{"compound": "low-cristobalite SiO₂(101) (single-silanol coverage: 4.9 nm⁻²)", "system": "band of the antisymmetric Ir-C stretch of CH bonded to two C and Ir (mixed with the skeletal bend at CH bonded to two C and Ir; one mode per cell) at the reacting site after the step O-H* + Ir(MeCp)(chd) → O-Ir(chd)* + MeCpH (chd = 1,3-cyclohexadiene), cell area 1.6 nm²", "method": "DFT (PBEsol)", "remark": "not checked against measurements; the product may have lower forms", "infrared intensity per cell for polarization perpendicular to the surface [km/mol]": 0.4}